DFT results

GGA-PBEsol predicts that Sc2CdGa in Fm-3m (on the lattice of Sc2ZnGa) has a lowest optical phonon at the zone centre (negative if imaginary) of 147.7 cm⁻¹.
r²SCAN predicts that Ga₃B₂Bi₅ in I-4m2, #119 has a lowest optical phonon at the zone centre (negative if imaginary) of 31.37 cm⁻¹.